Within r²SCAN, ZnLa8Si2 in No. 12 (remark: metallic, and in good metals electrons carry most of the heat) is found to have a B/G of 3.31, a speed of sound (longitudinal) of 2.86 km/s, a transverse speed of sound of 1.33 km/s, a mean sound speed of 1.49 km/s, a TD of 143 K and a κ_min of 0.32 W/m-K. NaC4N3 in No. 2 was studied in r²SCAN, where its B/G equals 3.11, its speed of sound (longitudinal) equals 4.26 km/s, its transverse speed of sound equals 2.02 km/s, its mean sound speed equals 2.28 km/s, its TD equals 272 K and its κ_min equals 0.74 W/m-K. La2O2(CO3) in Cmcm was studied in r²SCAN, where its B/G equals 2.58, its speed of sound (longitudinal) equals 5.72 km/s, its transverse speed of sound equals 2.89 km/s, its mean sound speed equals 3.24 km/s, its TD equals 397 K and its κ_min equals 1.1 W/m-K. Within r²SCAN, Al10Cr in No. 227 (remark: metallic, and in good metals electrons carry most of the heat) is found to have a B/G of 1.86, a speed of sound (longitudinal) of 7.24 km/s, a transverse speed of sound of 4.05 km/s, a mean sound speed of 4.51 km/s, a TD of 527 K and a κ_min of 1.3 W/m-K. Within r²SCAN+U, Mg2NbMoO6 in R3 is found to have a B/G of 1.99, a speed of sound (longitudinal) of 7.76 km/s, a transverse speed of sound of 4.26 km/s, a mean sound speed of 4.75 km/s, a TD of 633 K and a κ_min of 1.8 W/m-K. Within r²SCAN, SnAgLa in No. 186 (remark: metallic, and in good metals electrons carry most of the heat) is found to have a B/G of 1.79, a speed of sound (longitudinal) of 3.91 km/s, a transverse speed of sound of 2.21 km/s, a mean sound speed of 2.46 km/s, a TD of 245 K and a κ_min of 0.52 W/m-K. Within r²SCAN+rVV10, Sr3P4 in No. 43 is found to have a B/G of 1.58, a speed of sound (longitudinal) of 4.98 km/s, a transverse speed of sound of 2.92 km/s, a mean sound speed of 3.24 km/s, a TD of 326 K and a κ_min of 0.69 W/m-K. B2 PtSc in No. 221 was studied in r²SCAN (remark: metallic, and in good metals electrons carry most of the heat), where its B/G equals 3.51, its speed of sound (longitudinal) equals 4.31 km/s, its transverse speed of sound equals 1.96 km/s, its mean sound speed equals 2.21 km/s, its TD equals 252 K and its κ_min equals 0.67 W/m-K. In experiments on PtSc (Pm-3m), the Debye temperature is 227 K (CsCl type, calorimetric, extrapolated to 0 K).